Calculated properties

r2SCAN+rVV10 run on C10HgMn2O10 in P-1, triclinic, at 4.5 GPa finished: hole mass (harmonic mean over directions) = 2.715 m_e
PBEsol+D3 run on potassium tin arsenide (K2SnAs2) in Ibam, orthorhombic finished: hole mass (harmonic mean over directions) = 1.299 m_e
r2SCAN run on indium gallium arsenide (InGa6As7) in R3m, rhombohedral finished: hole mass (harmonic mean over directions) = 0.145 m_e
mBJ run on carbon bisulfide (CS2) in Cmce, orthorhombic, at 2 GPa (remark: doubtful) finished: hole mass (harmonic mean over directions) = 1.232 m_e